InGaZnO4 in the amorphous phase, H atom (of a hydroxyl; nearest O at 0.981 and 1.80 Å; its O has Ga at 2.02 Å (which has 6 O), In at 2.23 Å (5 O), In at 2.48 Å (5 O)) at interstitial H (charge +1; as a hydroxyl; nearest metals In at 2.3 Å, Ga at 2.4 Å, In at 2.5 Å, Ga at 2.6 Å and Ga at 2.9 Å)
functional: r2SCAN meta-GGA
remark: such values missed their lab check, which had only other elements; a learned potential made the glass
nuclear quadrupole coupling constant C_Q of ²H: 0.241 MHz
EFG asymmetry parameter η: 0.04